Computed values

We ran r2SCAN+rVV10 on the reaction Si-N + HF → Si-F + H-N of one molecule with one Si-N bond in hydrogenated amorphous silicon carbonitride (a-SiCN:H, 39 at.% H, Si36N22C28H54 cell) (at one 1.77 Å bond picked for a low transition state, with the attacked Si bonded to 1 H and 3 N, and the leaving N to 1 H and 2 Si at angles of 114° and 126° to the bond, with the molecule beside it, before it reacts) (remark: the glass is a bond-switching model) and found that its interatomic distance from the attacked Si center to the leaving-group N is 1.81 Å, its interatomic distance from the attacked Si center to the F of the reacting molecule is 3.38 Å, its distance between the F of the molecule and the transferred H is 1.00 Å and its distance of the transferred hydrogen atom from the leaving nitrogen atom is 1.60 Å.